DFT results

the reaction 2 CoCp(CO)2(g) + 1/2 Si2Cl6(g) + 5/2 H2(g) → Co2Si(s) + 2 CpH(g) + 4 CO(g) + 3 HCl(g) was studied in ωB97M(2) with measured sublimation enthalpies and rev-vdW-DF2's formation energy of the solid (remark: the same calculation in ωB97M-V missed its lab check), where its Δ_rH(298 K) equals 6.68 eV.

Within ωB97M-V with measured sublimation enthalpies and rev-vdW-DF2's formation energy of the solid, the reaction 2 Ni(iPr-dad)2(g) + 3 Al(C2H5)3(g) → Ni2Al3(s) + 8 CH3CCH(g) + 9 C2H4(g) + 8 HCN(g) + 33/2 H2(g) (iPr-dad: 1,4-diisopropyl-1,4-diazabutadiene) (remark: this method missed its lab check) is found to have a Δ_rH(298 K) of 31.45 eV.